DFT results

crystal; symmetry; system; functional; ¹⁴N nuclear quadrupole coupling constant [MHz]; Voronoi spin population of the atom [electrons]
hexagonal gallium(III) nitride; -; Mg-for-Ga substitution neighboring a Mg-for-Ga substitution, charge -1, spin 1/2, about Cs symmetry, nucleus: N with 2 Ga at 1.93 Å and 2 Mg at 2.10 to 2.14 Å, with the most spin; r2SCAN on HSE06 geometries; 3.16; 0.550
wurtzite aluminum nitride; P6₃mc; C-for-N substitution neighboring a Sc-for-Al substitution, charge 0, spin 1/2, about C3v symmetry, nucleus: N with 4 Al at 1.90 to 1.93 Å, 5.13 Å from the atom with the most spin; r2SCAN on HSE06 geometries; 0.31; 0.004